HSE06 gives a substitutional Ba impurity at the Al site in zinc-blende aluminum arsenide (space group F4̄3m) a dNN(Ba–As) at q = +1 of 2.96 Å, a barium displacement from the lattice site in the +1 charge state of 1.18 Å, a dNN(Ba–As) at q = 0 of 2.90 Å, a barium displacement from the lattice site in the 0 charge state of 1.03 Å, a dNN(Ba–As) at q = -1 of 2.93 Å and a barium displacement from the lattice site in the -1 charge state of 0.85 Å.